First-principles data

Hf3Ni4Ge4 (Immm), r2SCAN structure, axes a < b < c by PBEsol + Boltzmann transport with a constant mean free path (remark: the same calculation in r2SCAN missed its lab check; so anisotropic that a polycrystal's value can lie far from the mean) → single-band carrier concentration at 295 K from the absolute value of the mean RH 0.840 ×10²² cm⁻³, Hall mobility μH at 295 K per nanometer of mean free path 1.94 cm² V⁻¹ s⁻¹
WC (P-6m2), slip by [0001] on (01-10) by RPBE on r2SCAN geometries (remark: not checked against measurements) → unstable stacking energy, atoms relaxed only perpendicular to the fault plane 2801 mJ/m²
the reaction CH3C(CH2)OH* → CH3C(CH)OH* + H* on Al/Rh-terminated RhAl(110) by harmonic transition-state theory on r2SCAN+rVV10//rev-vdW-DF2 (remark: the same calculation in rev-vdW-DF2 missed its lab check on barriers) → log10 of the rate constant of the forward reaction in s⁻¹ at 200 °C 9.5, log10 of the rate constant of the forward reaction in s⁻¹ at 300 °C 10.0, log10 of the rate constant of the forward reaction in s⁻¹ at 400 °C 10.5, common logarithm of the rate constant of the back reaction in s⁻¹ per site, at 300 °C and unit coverages 8.0, log₁₀ of the surface reaction probability per collision from the gas phase at 300 °C 0.0
tungsten disilicide, step running along the [1-10] direction on the (110) facet, C11b structure, unreconstructed, one layer high, from the vicinal (1 1 -1) surface with terraces 7.8 Å wide, lowest-energy edge termination in PBEsol at midway chemical potentials, whose least coordinated atom is Si with 5 neighbours, with 1 more Si atom per period than the crystal and its terraces would have, for the W atom with 9 neighbours within 3.13 Å by PBEsol → displacement u⊥ from the bulk lattice site (normal to the vicinal plane, positive outwards) -0.05 Å, average bond length change relative to bulk -0.9 %, centre of gravity of the occupied d states referenced to the Fermi energy -2.67 eV
a-InGaZnO (In:Ga:Zn = 1:1:2), O atom (of those within 4 Å) whose 1s level changes most at an O vacancy (charge +2) by r2SCAN with half a core hole (remark: such values missed their lab check; a learned potential made the glass; some sites aren't minima in HSE06; most sites include a lasting rearrangement of the glass) → shift in the centre of gravity of the O K-edge absorption with respect to the same atom in the absence of the defect, mean across 16 sites -0.08 eV, ΔE_centroid (O K-edge XAS, same atom with defect minus without, min over 16 sites) -0.27 eV, first-moment (centroid) shift ΔE of the O K-edge absorption versus the same atom in the defect-free host, highest of 16 sites 0.22 eV, 1σ spread in the O K-edge centroid shift across 16 sites 0.17 eV
gas-phase dissociative electron attachment e⁻ + GaBr3(PMe3) → GaBr2(PMe3)⁻ + Br by ωB97M-V//ωB97X-D3(BJ) (remark: not checked against measurements) → thermochemical onset at 0 K 1.39 eV
clean Mo(110), band of the twist of CH2 bonded to C and S (mixed with the rock of CH3 bonded to C; one mode per cell) at the reacting site after the step EtSH → SEt* + H* (EtSH dissociates at a bond to H), in-plane cell area of 1.1 nm² by rev-vdW-DF2 (remark: such values missed their lab check in r2SCAN+rVV10; the product may have lower forms) → harmonic normal-mode frequency 970 cm⁻¹
amorphous In-Ga-Zn oxide (In:Ga:Zn = 2:2:1), In atom (bonded to 5 O at 2.06 to 2.18 Å), defect-free, quenched sample 2 by LAK on r2SCAN geometries (remark: such values missed their lab check, which had only other elements; a learned potential made the glass; the sign means little, as η is near 1) → ¹¹⁵In quadrupolar coupling constant C_Q 186 MHz
polar orthorhombic (Pca21) HfO2 with Gd on 6.25% of the cation sites and compensating vacancies on 1.56% of the O sites, stress-free, one quasi-random Hf30Gd2O63 cell, uniform polarization reversal with oxygen crossing the cation planes, through Pbcm by r2SCAN+rVV10 → mean anion displacement relative to the cations 0.700 Å, effective charge per anion over the polarisation reversal path -2.04 e
clean Cu(111), reaction [C3H6Cl2Si]H* + RuO4 → [C3H6Cl2Si]ORuO2(OH)* at a full inhibitor layer of trichloro(propyl)silane (bound by Si(nPr)Cl3 → SiC3H7Cl2* + Cl*; 2.0 per nm²), A = 1.48 nm² per cell by rev-vdW-DF2//r2SCAN+rVV10 (remark: not checked against measurements) → reaction energy with the products still adsorbed, referenced to the separated reactants -0.54 eV
H interstitial in amorphous InGaZnO4 (cooling rate 270 K/ps), simulation cell of 168 atoms, sample ID 8 by HSE06 + transition-state theory with r2SCAN prefactors (remark: a learned potential made the glass; the activation energy is too high, to judge by measurements) → log10 of the defect diffusion coefficient in cm²/s at 100 °C, with the Fermi level at the CBM and trapping at charge -1 -16.3, log10 of the defect diffusion coefficient in cm²/s at 200 °C, with the Fermi level at the CBM and trapping at charge -1 -13.2, log10 of the defect diffusion coefficient in cm²/s at 300 °C, with the Fermi level at the CBM and trapping at charge -1 -11.2, log10 of the defect diffusion coefficient in cm²/s at 400 °C, with the Fermi level at the CBM and trapping at charge -1 -9.8
non-crystalline HfO2 with 6.7 surface OH groups per square nanometer, methoxo(methyl)bis(methylcyclopentadienyl)hafnium adsorbed on a full inhibitor layer of butanethiol (bound by BuSH + OH* → C4H9S* + H2O; 3.3 per nm²), A = 1.19 nm² per cell by ωB97M-V//r2SCAN+rVV10 (remark: not checked against measurements; one patch of a glass that a learned potential made) → energy of molecular adsorption, with negative values meaning bound -1.25 eV